{"formula": "Ca2VO4 (calcium vanadium oxide)", "sg": "I4/mmm, No. 139", "xc": "PBEsol+SOC", "net spin moment [μB per atom]": 0.11}